Cu3Sn in Pm-3m
functional: rev-vdW-DF2
electronic density of states near the Fermi level (within about 0.2 eV): 0.298 states/eV per atom
mean Fermi velocity ⟨v_F⟩: 10.74 10⁵ m/s

lithium hafnium iridium germanide LiHfIrGe in F-43m, cubic
functional: HSE12
theoretical lowest direct band-gap energy E_dir: 2.644 eV

Sc4CuAgGa6 in Fmm2
functional: r2SCAN
average bond length from Ag to its 3 closest atoms: 2.527 Å

SnTiCaBaO₆ in F-43m, cubic
functional: HSE06
volumetric mass density: 5.745 g/cm^3
mean NN distance: 2.133 Å
unit cell dimension a: 7.983 Å
average bond length from Ba to its 12 closest atoms: 2.823 Å
average bond length from Ca to its 12 closest atoms: 2.823 Å

CaLaIn₄ intermetallic in Imm2, orthorhombic, -3% [100] uniaxial strain
functional: LDA
theoretical electronic band gap: 0.00 eV

YInSc2Al2N6 in Cm, +3% shear strain between [001] and [010]
functional: r2SCAN
remark: without LO-TO splitting
highest optical phonon frequency at Γ: 689 cm⁻¹

Bi₃In₃S₂Se₂Te₅ in Cm, monoclinic
functional: HSE06+D3(BJ)
theoretical electronic band gap: 0.62 eV

Ga₂CaSe₂Te₂ in Cccm, orthorhombic
functional: PBEsol
frequency of the lowest Γ-point optical mode (negative values denote imaginary frequencies): 36.79 cm⁻¹